1. c-In2O3, Rh replacing In, charge +2, spin 1, on the In site with 6 O at a mean 2.18 Å, about Ci symmetry, nucleus: In with 6 O at 2.10 to 2.27 Å, 3.87 Å from the atom with the most spin, mean of 2 alike: r2SCAN on HSE06 geometries quadrupole coupling eQVzz/h of ¹¹⁵In -149 MHz, net spin on the atom (in its Voronoi cell) 0.001 electrons